Simulation summary

When HgAg2GeSe4 [I-42m] is calculated with HSE06+D3, the magnetic moment per atom is 0.00 μB/atom.

When α-ZnK2Br4 is calculated with DFT-r2SCAN, the magnetic moment per atom is 0.00 μB/atom.

When Zn2Ni5Ta [I4/mmm] is calculated with DFT-r2SCAN, the magnetic moment per atom is 0.00 μB/atom.

We ran r²SCAN+rVV10 on Ta3BiO9 [P2_1/m] and found that its magnetic moment per atom is 0.00 μB/atom.

When Os2B3 [P6_3/mmc] is calculated with DFT-r2SCAN, the magnetic moment per atom is 0.00 μB/atom.

When NiScLu2C4 [Immm] is calculated with DFT-r2SCAN, the magnetic moment per atom is 0.00 μB/atom.

When Ta24NbW7 [Fm-3m] is calculated with DFT-r2SCAN, the magnetic moment per atom is 0.00 μB/atom.

When GaFe14Mn [Cmmm] is calculated with DFT-r2SCAN, the magnetic moment per atom is 2.48 μB/atom.

When Ruddlesden-Popper Fe2Sr3O6 is calculated with r²SCAN+rVV10, the magnetic moment per atom is 0.00 μB/atom.

When RhZr2 [I4/mmm] is calculated with DFT-r2SCAN, the magnetic moment per atom is 0.00 μB/atom.

We ran DFT-r2SCAN on Pt2Ni9Sb [P-3m1] and found that its magnetic moment per atom is 0.51 μB/atom.

We ran DFT-r2SCAN on Sr5Sb3 [P6_3/mcm] (remark: the magnetic order is undecided) and found that its magnetic moment per atom is 0.12 μB/atom.

We ran DFT-r2SCAN on Al2Bi5O12 [C2/m] (remark: the magnetic order is undecided) and found that its magnetic moment per atom is 0.05 μB/atom.

We ran DFT-HSE06 on Sc3YO6 [Ia-3] and found that its magnetic moment per atom is 0.00 μB/atom.

When In5Pd6Ba3 [Pmmn] is calculated with DFT-r2SCAN, the magnetic moment per atom is 0.00 μB/atom.

We ran DFT-PBEsol on ZrScN2 [P4/mmm] and found that its magnetic moment per atom is 0.00 μB/atom.

When ZnNi8Np3 [R3m] is calculated with DFT-r2SCAN, the magnetic moment per atom is 0.02 μB/atom.

We ran r²SCAN+rVV10 on Cd2TeS [Cm] and found that its magnetic moment per atom is 0.00 μB/atom.

When Tl3NaSe4 [P4/mcc] is calculated with DFT-r2SCAN, the magnetic moment per atom is 0.00 μB/atom.

When GaIr7 [Fm-3m] is calculated with DFT-r2SCAN, the magnetic moment per atom is 0.00 μB/atom.

We ran DFT (LDA) on Mo2Ti2C3 [C2/m] and found that its magnetic moment per atom is 0.00 μB/atom.

We ran DFT-r2SCAN on Fe4Co5 [I4/mmm] and found that its magnetic moment per atom is 2.32 μB/atom.

We ran DFT-r2SCAN on Ta8Nb3W2 [P-1] and found that its magnetic moment per atom is 0.00 μB/atom.

When Pt2Ca5 [C2/c] is calculated with DFT-r2SCAN, the magnetic moment per atom is 0.00 μB/atom.

When Ba4Nb14O23 [Cmmm] is calculated with DFT-r2SCAN, the magnetic moment per atom is 0.00 μB/atom.

When Sc7CoBr12 [R-3] is calculated with r²SCAN+rVV10, the magnetic moment per atom is 0.00 μB/atom.

When CrBaF5 [P2_12_12_1] is calculated with r²SCANh, the magnetic moment per atom is 0.00 μB/atom.

When AgScSe2 [P-3m1] is calculated with DFT-HSE06, the magnetic moment per atom is 0.00 μB/atom.

When MgSi2O5 [P-1] is calculated with r²SCAN+rVV10, the magnetic moment per atom is 0.00 μB/atom.

When PbTi(BO3)2 [R-3] is calculated with DFT-HSE06, the magnetic moment per atom is 0.00 μB/atom.

We ran DFT-r2SCAN on La2MgIrO6 [P21/c] (remark: the magnetic order is undecided) and found that its magnetic moment per atom is 0.10 μB/atom.

When Zr4MgO9 [C2/m] is calculated with DFT-r2SCAN, the magnetic moment per atom is 0.00 μB/atom.